First-principles data

Q: What does PBEsol+D3(BJ) give for a 2D sheet of Al2SeS (remark: doubtful)?
A: The conduction band minimum below the vacuum level is 3.86 eV.

Task: estimate the hybrid DFT (HSE06) result for a 2D sheet of Sb2Te3.
Answer: conduction band minimum below the vacuum level 4.13 eV

Q: What does HSE06@PBE give for a 2D sheet of As2S3 (uniaxial strain εyy = +1%, y in-plane and ⊥ shortest lattice vector)?
A: The conduction band minimum below the vacuum level is 3.04 eV.

Task: estimate the revPBE+D3(BJ) result for a 2D sheet of PbZnTe2 (remark: doubtful).
Answer: conduction band minimum below the vacuum level 3.79 eV

Task: estimate the HSEsol result for a 2D sheet of TiSnF8.
Answer: conduction band minimum below the vacuum level 6.45 eV

Q: What does PBE0 give for a 2D sheet of Ga6Te3Se2S (uniaxial strain of +6% parallel to the shortest primitive vector, no Poisson relaxation) (remark: doubtful)?
A: The conduction band minimum below the vacuum level is 4.29 eV.

Q: What does DFT (PBEsol) give for a 2D sheet of MnTiCl6 (biaxially strained in plane by +1.2%)?
A: The conduction band minimum below the vacuum level is 5.63 eV.

Q: What does DFT (PBE) give for a 2D sheet of Mg2SnBr6?
A: The conduction band minimum below the vacuum level is 3.26 eV.

Q: What does PBE+D3(BJ) give for a 2D sheet of MgSn2O3?
A: The conduction band minimum below the vacuum level is 2.54 eV.

Q: What does DFT (PBE) give for a 2D sheet of WS2 (uniaxial strain εxx = +4.5%, x ∥ shortest lattice vector)?
A: The conduction band minimum below the vacuum level is 4.19 eV.

Task: estimate the DFT (r2SCAN) result for a 2D sheet of GaAlTe2 (biaxially strained in plane by -0.8%) (remark: doubtful).
Answer: conduction band minimum below the vacuum level 3.53 eV

Q: What does RPBE give for a 2D sheet of RuTiCl6?
A: The conduction band minimum below the vacuum level is 4.91 eV.

Q: What does DFT (PBEsol) give for a 2D sheet of H2MnO2?
A: The conduction band minimum below the vacuum level is 1.66 eV.

Task: estimate the revTPSS result for a 2D sheet of InGaTe2 (remark: doubtful).
Answer: conduction band minimum below the vacuum level 4.03 eV

Q: What does DFT (PBE) give for a 2D sheet of In3GaTe4 (biaxially strained in plane by -1.5%) (remark: doubtful)?
A: The conduction band minimum below the vacuum level is 4.00 eV.

Task: estimate the HSE06@PBE result for a 2D sheet of Bi2Sb4Te9 (biaxially strained in plane by -1%).
Answer: conduction band minimum below the vacuum level 4.07 eV